MACE-MPA-0 (machine-learned potential) gives neutral V_Bi in Sr2HgPBi (P21/m) (30 atoms per supercell, pure elements as reference) a defect formation enthalpy ΔH_f of 1.36 eV. SevenNet-0 (machine-learned potential) predicts that neutral V_O (site 3 of 4) in Sc3GaO6 (Cmc21) (40 atoms per supercell, pure elements as reference) has a defect formation enthalpy ΔH_f of 5.93 eV.